First-principles data

TaNbMo (I4/mmm, #139) / WC (remark: doubtful: it includes the strain energy of another functional's geometry) / ΔE_mix vs. P4/mmm TaMo2 and P4/mmm TaNb2 9.709 meV atom⁻¹